formula & symmetry & method & result & experiment \\
\hline
SiC & I212121 & PET-OMat-S (machine-learned potential) & arithmetic mean of the Voigt and Reuss shear moduli 110.4 GPa; polycrystalline Young's modulus (Hill) 274.7 GPa; Poisson's ratio from the Hill-averaged bulk and shear moduli 0.244; empirically estimated Vickers hardness 16.67 GPa; longitudinal sound velocity v_l (polycrystalline) 10.46 km s⁻¹; shear sound speed (polycrystalline) 6.090 km s⁻¹ & SiC (phase not stated): shear modulus = 190 GPa (typical value), Young's modulus = 420 GPa (ceramic), hardness = 2500 kgf/mm², longitudinal speed of sound = 11400 m/s, or 11.4 km/s, transverse speed of sound = 7.5 km/s (ceramic, 298 K, hot-pressed); SiC (α, P63mc): Poisson's ratio = 0.16 (ceramic, sintered) \\
ScInO3 & R-3 & SevenNet-0 (machine-learned potential) & arithmetic mean of the Voigt and Reuss shear moduli 61.46 GPa; polycrystalline Young's modulus (Hill) 163.4 GPa; single-crystal elastic constant C11 262.1 GPa; single-crystal elastic constant C12 140.7 GPa; single-crystal elastic constant C13 110.3 GPa; single-crystal elastic constant C33 208.4 GPa & - \\